* IrTe in P63/mmc: r2SCAN+rVV10 density 13.25 g/cm³, energy above competing phases 329 meV/atom, cohesive energy 4.98 eV/atom, states at Fermi level 0.47 per eV per atom